Calculated properties

[mBJ] CO2 (Pnma) (remark: doubtful): mean electron effective mass = 4.21 electron masses
[rev-vdW-DF2] Ca2Al2Se3Te2 (P-3m1, No. 164): mean electron effective mass = 0.36 electron masses
[r2SCAN+D3(BJ)] AlInTe3 (R3m, No. 160): mean electron effective mass = 0.29 electron masses
[GFN1-xTB (tight binding)] willemite-II Si3N4 (I-43d), +1% biaxial strain in the (001) plane: mean electron effective mass = 0.75 electron masses [experimental value: Si3N4 (amorphous): electron mass 0.5 m_e (film, approximate value)]
[GLLB-SC] Rb2InGaAs2O (Cm, No. 8), at 1 gigapascals: mean electron effective mass = 0.32 electron masses
[r2SCAN] Ca2CdPSb (Cmc21), +1% uniaxial strain along [100] (remark: doubtful): mean electron effective mass = 0.20 electron masses
[r2SCAN] Li2CdPbO4 (P2/m, No. 10): mean electron effective mass = 0.35 electron masses
[optB88-vdW] W3MoSe6Te2 (Pmm2, No. 25), applied [010]–[001] shear of +4.5%: mean electron effective mass = 0.62 electron masses